Calculated properties

| Crystal | Symmetry | Theory | Result |
|---|---|---|---|
| La2Pd4AgSb3 | P-4m2 | r²SCAN | number of electrons in occupied 4d states per Ag atom 9.8; occupied Ag 4d band centre relative to E_F -4.84 eV; number of electrons in occupied 5s states per Sb atom 1.5; occupied Sb 5s band centre relative to E_F -10.05 eV; number of electrons in occupied 5p states per Sb atom 3.5; occupied Sb 5p band centre relative to E_F -3.39 eV |
| monoclinic NH₄ScAs₂O₇ | P2₁/c | r²SCAN | number of electrons in occupied 2p states per N atom 4.2; nitrogen 2p band centre (filled states only, valence band top at zero) -6.80 eV; number of electrons in occupied 1s states per H atom 0.4; hydrogen 1s band centre (filled states only, valence band top at zero) -6.82 eV; number of electrons in occupied 3d states per Sc atom 1.1; scandium 3d band centre (filled states only, valence band top at zero) -2.73 eV |
| DyMn12 | I-4m2 | r²SCAN | number of electrons in occupied 5d states per Dy atom 2.5; occupied Dy 5d band centre relative to E_F -2.27 eV; number of electrons in occupied 3d states per Mn atom 5.6; occupied Mn 3d band centre relative to E_F -3.38 eV |
| monoclinic BaSbBr | P2₁/m | r²SCAN+rVV10 | number of electrons in occupied 5p states per Ba atom 5.9; occupied Ba 5p band centre relative to E_F -14.09 eV; number of electrons in occupied 5s states per Sb atom 1.8; occupied Sb 5s band centre relative to E_F -9.00 eV; number of electrons in occupied 5p states per Sb atom 3.8; occupied Sb 5p band centre relative to E_F -2.31 eV |
| Ba4InTaO8 | Cmmm | r²SCAN | number of electrons in occupied 5d states per Ta atom 2.4; tantalum 5d band centre (filled states only, valence band top at zero) -3.35 eV; number of electrons in occupied 2p states per O atom 5.2; oxygen 2p band centre (filled states only, valence band top at zero) -1.57 eV |
| monoclinic BiK₂CsCl₆ | C2/c | r²SCAN+rVV10 | number of electrons in occupied 5p states per Cs atom 6.0; cesium 5p band centre (filled states only, valence band top at zero) -6.37 eV; number of electrons in occupied 3p states per K atom 6.0; potassium 3p band centre (filled states only, valence band top at zero) -11.92 eV; number of electrons in occupied 6s states per Bi atom 2.0; bismuth 6s band centre (filled states only, valence band top at zero) -8.71 eV |
| triclinic W₂CuErO₈ | P-1 | r²SCAN | number of electrons in occupied 2p states per O atom 4.9; oxygen 2p band centre (filled states only, valence band top at zero) -4.94 eV |
| Sc2CrFeSi2C | Cm | r²SCAN | number of electrons in occupied 3d states per Sc atom 1.9; occupied Sc 3d band centre relative to E_F -2.35 eV; number of electrons in occupied 3d states per Cr atom 5.2; occupied Cr 3d band centre relative to E_F -2.20 eV; number of electrons in occupied 3d states per Fe atom 6.8; occupied Fe 3d band centre relative to E_F -2.49 eV |
| tetragonal Na₃PS₄ | P-42₁c | r²SCAN | number of electrons in occupied 3p states per P atom 2.8; number of electrons in occupied 3p states per S atom 4.8; sulfur 3p band centre (filled states only, valence band top at zero) -2.07 eV |
| CoHPO3·H2O | Pca21 | r²SCAN+U+rVV10 | number of electrons in occupied 3d states per Co atom 7.2; cobalt 3d band centre (filled states only, valence band top at zero) -2.35 eV; number of electrons in occupied 1s states per H atom 0.6; hydrogen 1s band centre (filled states only, valence band top at zero) -6.01 eV; number of electrons in occupied 3p states per P atom 1.4; phosphorus 3p band centre (filled states only, valence band top at zero) -6.13 eV |
| monoclinic Cs₆BrCl₅ | C2/m | r²SCAN+rVV10 | number of electrons in occupied 5p states per Cs atom 6.0; cesium 5p band centre (filled states only, valence band top at zero) -6.03 eV; number of electrons in occupied 4p states per Br atom 5.8; bromine 4p band centre (filled states only, valence band top at zero) -0.11 eV; number of electrons in occupied 3p states per Cl atom 5.8; chlorine 3p band centre (filled states only, valence band top at zero) -0.48 eV |
| tetragonal AlZnRh₄Sc₂ | P4/mmm | r²SCAN | number of electrons in occupied 3d states per Sc atom 1.8; occupied Sc 3d band centre relative to E_F -2.58 eV; number of electrons in occupied 4d states per Rh atom 8.5; occupied Rh 4d band centre relative to E_F -2.41 eV; number of electrons in occupied 3d states per Zn atom 10; occupied Zn 3d band centre relative to E_F -6.74 eV |
| tetragonal RhMgSr | P4/nmm | r²SCAN | number of electrons in occupied 4d states per Rh atom 9.1; occupied Rh 4d band centre relative to E_F -1.54 eV |
| orthorhombic In₃Ni₄Y₂ | Cmce | r²SCAN | number of electrons in occupied 5p states per In atom 2.4; occupied In 5p band centre relative to E_F -3.01 eV |
| rhombohedral Zn₃Rh₄Ge | R-3m | r²SCAN | number of electrons in occupied 4d states per Rh atom 8.6; occupied Rh 4d band centre relative to E_F -2.42 eV; number of electrons in occupied 3d states per Zn atom 10; occupied Zn 3d band centre relative to E_F -7.07 eV; number of electrons in occupied 4s states per Ge atom 1.4; occupied Ge 4s band centre relative to E_F -9.81 eV |
| cubic InCu₆Y₁₂ | Im-3 | r²SCAN | number of electrons in occupied 4d states per Y atom 2.1; occupied Y 4d band centre relative to E_F -1.48 eV; number of electrons in occupied 3d states per Cu atom 9.7; occupied Cu 3d band centre relative to E_F -3.54 eV; number of electrons in occupied 5s states per In atom 1.2; occupied In 5s band centre relative to E_F -5.68 eV |
| tetragonal IrRhYGe₂ | I-4m2 | r²SCAN | number of electrons in occupied 4s states per Ge atom 1.3; occupied Ge 4s band centre relative to E_F -10.00 eV; number of electrons in occupied 4p states per Ge atom 2.9; occupied Ge 4p band centre relative to E_F -4.35 eV |
| monoclinic Pd₄Ti₂ZrAs₄ | Pm | r²SCAN | number of electrons in occupied 4d states per Zr atom 3.1; occupied Zr 4d band centre relative to E_F -2.99 eV; number of electrons in occupied 3d states per Ti atom 2.8; occupied Ti 3d band centre relative to E_F -2.17 eV; number of electrons in occupied 4d states per Pd atom 9.2; occupied Pd 4d band centre relative to E_F -3.74 eV |
| monoclinic In₂NaK₃Br₆ | C2/m | r²SCAN+rVV10 | number of electrons in occupied 3p states per K atom 6.0; potassium 3p band centre (filled states only, valence band top at zero) -12.98 eV; number of electrons in occupied 5s states per In atom 1.9; indium 5s band centre (filled states only, valence band top at zero) -2.23 eV; number of electrons in occupied 5p states per In atom 0.9; number of electrons in occupied 4p states per Br atom 5.6 |
| tetragonal Ga₂Sc₃ | P4/mbm | r²SCAN | number of electrons in occupied 3d states per Sc atom 1.7; occupied Sc 3d band centre relative to E_F -1.15 eV; number of electrons in occupied 4s states per Ga atom 1.2; occupied Ga 4s band centre relative to E_F -6.34 eV; number of electrons in occupied 4p states per Ga atom 2.7; occupied Ga 4p band centre relative to E_F -1.88 eV |
| monoclinic Ga₃ZnCu₆ | P2₁/m | r²SCAN | number of electrons in occupied 3d states per Cu atom 9.7; occupied Cu 3d band centre relative to E_F -3.51 eV; number of electrons in occupied 3d states per Zn atom 10; occupied Zn 3d band centre relative to E_F -7.89 eV; number of electrons in occupied 4s states per Ga atom 1.3; occupied Ga 4s band centre relative to E_F -7.17 eV |
| tetragonal InPtRhZr | I-4m2 | r²SCAN | number of electrons in occupied 5s states per In atom 1.1; occupied In 5s band centre relative to E_F -6.94 eV; number of electrons in occupied 5p states per In atom 2.3; occupied In 5p band centre relative to E_F -3.74 eV |
| monoclinic Zr₆As₂O | C2/m | r²SCAN | number of electrons in occupied 4d states per Zr atom 3.0; occupied Zr 4d band centre relative to E_F -1.92 eV; number of electrons in occupied 4s states per As atom 1.5; occupied As 4s band centre relative to E_F -11.98 eV; number of electrons in occupied 4p states per As atom 3.7; occupied As 4p band centre relative to E_F -4.15 eV |
| tetragonal PuGd₃B₂₄ | P4/mmm | r²SCAN | number of electrons in occupied 5f states per Pu atom 5.6; occupied Pu 5f band centre relative to E_F -0.82 eV; number of electrons in occupied 2p states per B atom 2.5; occupied B 2p band centre relative to E_F -6.04 eV |